Calculated properties

formula & space group & system & method & remark & trap level Et − Ev (4+/2+) [eV] & trap depth Ec − Et (4+/2+) [eV] \\
\hline
GaInZnO4 & R3m, No. 160 & Rh(In) center & DD-RSH-CAM & less sure for a partly filled d or f shell; the carriers may be the host's own; a charge may not be stable; the host's gap may be too wide & 0.70 & 3.76 \\